First-principles data

Hf2Ru in P4/mmm
functional: LDA
calculated band gap Eg: 0.0 eV

Al3AsGaP3 in Pm, No. 6, neutral Al_P center (next to 3 Al and 1 Ga), 32-atom cell
functional: r²SCAN
average displacement of first-nearest-neighbor atoms away from the defect site: 0.160 angstrom
largest displacement magnitude among host-lattice atoms: 0.225 angstrom

B3TaTi (001) in Cmcm, No. 63, 6.1 Å film
functional: r2SCAN+SOC
work function: 4.2 eV

Ga4Mg2Y (001) in C2/c, No. 15, 8.7 Å film
functional: GAM
density of states N(E) averaged over approximately EF ± 0.2 eV: 0.585 states/eV per atom

CuFePd3 (110) in Cmcm, No. 63, 7.6 Å film
functional: GGA-PBEsol
E_surf: 2.1 J m-2

L12 FeNi3 in Pm-3m, No. 221, Re_Ni center, 1 in 24
functional: optB88-vdW
remark: doubtful
net spin magnetization integrated over the cell: 35.38 μB

N5Ti4 in I4/m, No. 87
functional: r2SCAN+SOC
density of states N(E) averaged over approximately EF ± 0.4 eV: 0.248 states/eV per atom

AuGeLa (11-20) in P-6m2, No. 187, 6.6 Å film
functional: r²SCAN
work function: 3.8 eV